r2SCAN run on tetragonal CoBa2Si2O7 finished: E_form = -2.90 eV per atom
HSE06 run on ThNI (R-3m) finished: theoretical VBM–CBM gap = 2.77 eV
r2SCAN run on gamma-Ca2SiO4 (#62), interstitial sodium atom finished: effective volume of one added sodium atom = 9.3 Å^3, ΔM_tot of the cell on adding one Na atom = 0.00 Bohr magnetons
r2SCAN+rVV10 run on cubic Pa3Sb4 (#220) finished: theoretical VBM–CBM gap = 0.00 eV
PBEsol, at the ground state's structure run on monoclinic Zr2Lu2O7 (#12) finished: estimated depth of the Ce³⁺ 5d level below the conduction band edge = 0.12 eV
PBEsol-1/2 run on cubic Zn2Ge3O8 (#212) finished: E_g^dir − E_g (PBEsol-1/2) = 0.00 eV
DD-RSH-CAM with spin-orbit coupling run on orthorhombic AlAgTeSe (#24) finished: theoretical VBM–CBM gap = 2.32 eV
HSE06 run on monoclinic ordered CuAlTe0.5S1.5 (#5) finished: theoretical direct gap E_g^dir = 2.44 eV, calculated density = 4.06 g/cc, decomposition energy ΔE_d (compound minus competing phases) = 43 meV atom⁻¹